Simulation summary

crystal & space group & theory & minimum Sc–C interatomic distance [Å] & minimum Sc–P interatomic distance [Å] & minimum Sc–S interatomic distance [Å] \\
\hline
CP$_3$S$_4$Sc$_8$ & R$\bar{3}$m, no. 166 & r2SCAN meta-GGA & 2.40 & 2.57 & 2.63 \\